[r2SCAN meta-GGA] Mg12In3Bi [P4/mmm]: volume = 22.6 A^3/atom
[r2SCAN meta-GGA] Co9Mg2Y [R-3m, #166]: volume = 13.5 A^3/atom
[r2SCAN meta-GGA] Au11CuCa [C2/m, #12]: volume = 18.6 A^3/atom
[r2SCAN meta-GGA] InZr5 [Cmmm, #65]: volume = 22.8 A^3/atom
[r2SCAN meta-GGA] Pu3PtK2O12 [P1, #1]: volume = 18.1 A^3/atom
[r2SCAN meta-GGA] IrKF6 [R-3, #148]: volume = 14.6 A^3/atom
[r2SCAN meta-GGA] V4InGaC2 [P-6m2]: volume = 12.5 A^3/atom
[r2SCAN meta-GGA] V5GeSi2 [I4/mcm]: volume = 13.2 A^3/atom
[r²SCAN+rVV10] AsTe [I4/mmm]: volume = 26.9 A^3/atom
[r²SCAN+rVV10] Ce2CaCs2S6 [C2/m, #12]: volume = 32.1 A^3/atom
[r²SCAN+rVV10] PbSrCs2Sb2 [Ibam, #72]: volume = 44.7 A^3/atom
[r²SCAN+U] Pu2Pb2O7 [Cm, #8]: volume = 16.4 A^3/atom
[r2SCAN meta-GGA] AuPd6Ba2Si [C2/m, #12]: volume = 21.8 A^3/atom
[r2SCAN meta-GGA] ordered BaZn2Sn0.5Si1.5 [P4mm, #99]: volume = 21.8 A^3/atom
[r²SCAN+rVV10] C17H13CuIN3S [P-1, #2]: volume = 11.3 A^3/atom
[r2SCAN meta-GGA] MnTa4Si3 [I4/mcm, #140]: volume = 15.1 A^3/atom